DFT results

scission of surface-bound CH3N(C)CHCNC into surface-bound CH3N(C)CHC and CN on Co(0001); rev-vdW-DF2; TS N···C distance (bond cleavage): 1.80 angstrom; rigid-slab imaginary frequency at the first-order saddle point, given as a positive number: 369 cm^-1; net charge on the adsorbate at the saddle point (Bader partitioning): -1.31 e; ΔZPE‡ (forward): -0.07 eV